Calculated properties

amorphous InGaZnO4 cooled from the melt at 270 K/ps, O atom (bonded to 2 In and 1 Ga; 2.67 Å from the defect) at interstitial H (charge -1; as a hydroxyl; nearest metals Ga at 2.3 Å, Ga at 2.8 Å, In at 3.3 Å, In at 3.3 Å and In at 3.6 Å) by r2SCAN meta-GGA (remark: such values missed their lab check; a learned potential made the glass; metals trap two of the electrons, and in HSE06 such forms are almost never as stable as charge +1) → quadrupole coupling C_Q of ¹⁷O 2.69 MHz, field-gradient asymmetry η 0.59